crystal & space group & system & method & result \\
\hline
Rb₃SbF₆ & R3, rhombohedral & Sn replacing Sb (SnSb), 1 of 4 replaced & PBEsol & cell parameter a 6.762 Å; lattice constant c 15.78 Å; average distance from the dopant site to its 6 nearest neighbors 2.152 Å; relative change in volume per atom -0.199 % \\
Cu₅Zn₆ & Immm, orthorhombic & - & HSE12s & average DOS within approximately ±0.4 eV of the Fermi level 0.240 states/eV per atom \\
YZrCu₂Ga₂ & P6̄m2, hexagonal & (112̄0) slab, t_film = 6.4 Å & r²SCAN & average DOS within approximately ±0.2 eV of the Fermi level 0.855 states/eV per atom \\
perovskite BiInO₃ & Pna2₁, orthorhombic & (010) slab, t_film = 11.3 Å & r²SCAN & ionisation energy 5.82 eV \\